Computed values

amorphous oxide with a metal composition of In:Ga:Zn = 2:1:3, In atom (bonded to 5 O; 2.29 Å from the defect) at an O vacancy (charge +2; the missing O was bonded to 3 In and 1 Zn; nearest metals In at 2.3 Å, In at 2.3 Å, In at 2.4 Å, Zn at 2.8 Å and Zn at 3.3 Å)
functional: HSE06 on r²SCAN geometries
remark: such values missed their lab check, which had only other elements; a learned potential made the glass
C_Q(¹¹⁵In): 297 MHz

amorphous oxide with a metal composition of In:Ga:Zn = 2:3:1, In atom (bonded to 5 O; 3.90 Å from the defect) at an O vacancy with one H 2.5 Å away (charge -1; as H on metal; the missing O was bonded to 2 Ga and 1 Zn; the metals nearest to the vacant site are Ga at 1.4 Å, Zn at 1.6 Å, Ga at 2.9 Å, Ga at 3.4 Å and Zn at 3.4 Å)
functional: r²SCAN
remark: not checked against measurements; a learned potential made the glass; metals trap two of the electrons, and in HSE06 such forms are almost never as stable as charge +1; without the cell's charged background, about 0.2 eV higher per unit of positive charge; with the core hole its sign may differ
initial-state chemical shift of the In 1s binding energy from its mean in the defect-free film: -0.10 eV
initial-state In 1s core-level binding energy shift relative to the same atom in the defect-free structure: -0.01 eV

rock-salt MgO, B_Mg–V_Mg, charge -1, atom: O with 1 B at 1.46 Å and 4 Mg at 2.11 to 2.27 Å, 1.5 Å from the defect
functional: HSE06 ΔSCF on r²SCAN geometries
remark: such values missed their lab check
O 1s XPS chemical shift relative to the defect-free host: 1.26 eV

bare tetragonal SrTiO3(001), TiO2-ended, ordered monolayer of the carboxylic acid C7H6O2 (R-COOH → RCOO* + H*, R = phenyl, H* on a surface anion), 2.2 molecules per nm², 2 per cell
functional: rev-vdW-DF2
remark: not checked against measurements
reaction energy per molecule relative to the uncoated surface and gas-phase molecules (negative = favorable): -2.44 eV
energy change per unit area on reaction of the gas with the uncoated surface (negative if energy is released): -5.4 eV/nm²

monoclinic ZrO2 in P21/c, Ru on Zr's site, charge 0, spin 1, about C1 symmetry, nucleus: Zr with 7 O at 2.05 to 2.26 Å, 3.17 Å from the atom with the most spin
functional: HSE06
remark: hardly checked against measurements for such a metal; the isotropic part is numerically unsure by about 3 MHz; the isotropic part lacks core polarization
⁹¹Zr isotropic hyperfine coupling constant: -10.6 MHz

non-crystalline InGaZnO4, O atom (bonded to 2 In and 1 Zn; 3.84 Å from the defect) at an O vacancy holding one H (charge -1; as H on metal; the missing O was bonded to 2 In and 1 Zn; nearest metals In at 1.8 Å, In at 1.9 Å, Zn at 2.2 Å, Ga at 2.8 Å and Ga at 3.0 Å)
functional: r²SCAN
remark: such values missed their lab check; a learned potential made the glass; the structure isn't a minimum in HSE06; it may ionize in a larger cell; metals trap two of the electrons, and in HSE06 such forms are almost never as stable as charge +1
¹⁷O quadrupole coupling C_Q (eQV_zz/h): 4.80 MHz
asymmetry ηQ of the quadrupole coupling tensor: 0.63

the reaction Pt(CH3)2(CO)* → Pt(CH3)2* + CO* on Pt(111)
functional: RPBE//rev-vdW-DF2
intrinsic activation energy of the surface step, from the adsorbed reactant: 0.27 eV

hexagonal GeO2, Co_Ge defect
functional: HSE06
remark: this method missed its lab check on levels
luminescence band width at 300 K for capture of an electron by the defect with charge 0: 0.71 eV

Ba,W-codoped polar orthorhombic Hf0.5Zr0.5O2 (Pca2₁) with 3.12% Ba and 3.12% W on the cation sites, stress-free, one quasi-random Hf15Zr15BaWO64 cell, single domain, axis 1 the long one and 3 along the polarization as counted from fluorite
functional: HSE06
remark: not checked against measurements
elastic stiffness coefficient c44 (Voigt notation): 87 GPa
elastic stiffness coefficient c55 (Voigt notation): 65 GPa
elastic stiffness coefficient c66 (Voigt notation): 112 GPa

reaction of adsorbed Cp with adsorbed atomic O to form adsorbed cyclo[CCHCHCHCH] and adsorbed OH on Rh(100)
functional: harmonic transition-state theory on optB88-vdW//rev-vdW-DF2
remark: the same calculation in rev-vdW-DF2 missed its lab check on barriers
lg(kf/s⁻¹) at 200 °C, site-normalised, unit coverages: -0.7
lg(kf/s⁻¹) at 300 °C, site-normalised, unit coverages: 1.5
lg(kf/s⁻¹) at 400 °C, site-normalised, unit coverages: 3.1
log₁₀(k_−1/s⁻¹), reverse step, per site with θ = 1 for each reacting adsorbate, T = 300 °C: 8.6

Mo(110) (clean surface), surface Mo atom (bonded to 10 Mo, and to N of the adsorbate; 0.1 Å above the adsorbate-free surface's top heavy atom) beside intact adsorbed tBuNH2, coverage 0.89 per nm²
functional: r²SCAN+rVV10
min. Mo-Mo bond distance: 2.73 angstrom
longest Mo–Mo bond: 3.17 angstrom
length of the Mo-N bond to the adsorbed species: 2.32 angstrom

α-cristobalite SiO2(101) with 4.9 single silanols per nm², band of the antisymmetric Si-C stretch of CH3 bonded to Si (mixed with the rock of CH3 bonded to Si; one mode per cell) at the reacting site after the step O-H* + SiMe3(NMe2) → O-SiMe3* + HNMe2, 1.6 nm² cell
functional: r²SCAN+rVV10
remark: such values missed their lab check in r2SCAN+rVV10; the product may have lower forms; less sure, as it couples to atoms that were held
harmonic frequency: 694 1/cm